Simulation summary

Compound; Symmetry; System; Functional; Remark; Result
ordered Hf0.5Zr0.5GaSn2; Cmmm, no. 65; 1 + 1 superlattice; OFR2; doubtful: differences from other cells or methods may come from unequal k-meshes, smearings or other settings; DOS within ~0.4 eV of EF 0.593 states/eV per atom
A15 V3Si; Pm-3n; -; LDA; -; DOS within ~0.4 eV of EF 1.266 states/eV per atom
ordered In2Te0.5S0.5; Cm, no. 8; 1 + 1 superlattice; HSE; -; DOS within ~0.4 eV of EF 0.224 states/eV per atom
ordered TiMg0.5Zn0.5Ga; P-6m2, no. 187; 1 + 1 superlattice; r²SCAN; -; "DOS within ~0.4 eV of EF 0.496 states/eV per atom; GH 73.47 GPa; polycrystalline Young's modulus (Hill) 178.5 GPa; Hill-averaged Poisson ratio 0.215; longitudinal wave velocity of the polycrystalline aggregate 6.001 km/s; transverse acoustic velocity vT in polycrystalline form 3.616 km/s"
VIr2Si3; R3m, no. 160; -; mBEEF; -; DOS within ~0.4 eV of EF 0.389 states/eV per atom
MnP-type NiSi; Pnma; -; LDA; -; DOS within ~0.4 eV of EF 0.281 states/eV per atom
ordered Mg0.5Cd0.5Y3Al2; P4/mmm, no. 123; 1 + 1 superlattice; OFR2; -; DOS within ~0.4 eV of EF 0.565 states/eV per atom
1T-NbS2; -; -; rev-vdW-DF2; -; DOS within ~0.4 eV of EF 0.513 states/eV per atom
ZnCoPd6; P-6m2, no. 187; 1 + 1 superlattice; optPBE-vdW; -; "DOS within ~0.4 eV of EF 1.168 states/eV per atom; degree of spin polarisation around EF -39.04 %; maximum local spin moment 1.980 μ_B"
Au2Ga; Pnma, no. 62; -; r²SCAN; doubtful: the cells may differ in a second way, such as a distortion that only some of them made, so their differences needn't come from the stated change; DOS within ~0.4 eV of EF 0.252 states/eV per atom
LaCoGeP; P4/nmm, no. 129; -; GGA-PBEsol; -; DOS within ~0.4 eV of EF 0.628 states/eV per atom
Ti3SnN; Cmcm, no. 63; -; r²SCAN; -; DOS within ~0.4 eV of EF 0.594 states/eV per atom
Hf3Si; Pm-3n, no. 223; -; HSE; -; DOS within ~0.4 eV of EF 0.822 states/eV per atom
Ba2Co3Rh3Pb4; P6/mmm, no. 191; 2 + 2 superlattice; HISS; -; "DOS within ~0.4 eV of EF 0.403 states/eV per atom; degree of spin polarisation around EF -1.85 %; maximum local spin moment 2.075 μ_B"
MnCo2Al4; P4/mmm, no. 123; -; GGA-PBEsol; not the ground state; "DOS within ~0.4 eV of EF 0.644 states/eV per atom; degree of spin polarisation around EF -36.18 %; maximum local spin moment 1.558 μ_B; magnetocrystalline anisotropy K per atom (K > 0 for an easy axis) 0.023 meV/atom; Ku 0.283 MJ/m³; M_orb for the most magnetic atomic species 0.036 μ_B"
ordered MnCoSi0.5Ge0.5; P-6m2, no. 187; 1 + 1 superlattice; PBEsol+SOC; -; "DOS within ~0.4 eV of EF 0.798 states/eV per atom; maximum local spin moment 2.288 μ_B; maximum absolute m_orb over all atomic sites 0.024 μ_B"
Hf3Zr3MnInBi; P3, no. 143; 2 + 2 superlattice; v2-sregTM; -; DOS within ~0.4 eV of EF 1.001 states/eV per atom
V2Rh; C2/m, no. 12; -; HSE; -; DOS within ~0.4 eV of EF 0.622 states/eV per atom
Lu3PbC; Pm-3m, no. 221; -; GGA-PBEsol; -; DOS within ~0.4 eV of EF 0.406 states/eV per atom
CaCu2O3; Pmmn, no. 59; -; LDA+U; -; DOS within ~0.4 eV of EF 0.277 states/eV per atom
YLuGe2; Pbcm, no. 57; 2 + 2 superlattice; GGA-PBEsol; -; "DOS within ~0.4 eV of EF 0.485 states/eV per atom; GH 60.45 GPa; polycrystalline Young's modulus (Hill) 148.0 GPa; Hill-averaged Poisson ratio 0.224; longitudinal wave velocity of the polycrystalline aggregate 4.610 km/s; transverse acoustic velocity vT in polycrystalline form 2.748 km/s"
Ta6RhSb; Pm-3, no. 200; 1 + 1 superlattice; rev-vdW-DF2; -; DOS within ~0.4 eV of EF 1.063 states/eV per atom
B2 RhIn; -; -; OFR2; -; DOS within ~0.4 eV of EF 0.504 states/eV per atom
ZrRu2Si2; I4/mmm; -; GGA-PBEsol; -; "DOS within ~0.4 eV of EF 0.461 states/eV per atom; GH 84.22 GPa; polycrystalline Young's modulus (Hill) 222.0 GPa; elastic stiffness coefficient c11 306.4 GPa; elastic stiffness coefficient c12 150.6 GPa; elastic stiffness coefficient c13 150.6 GPa"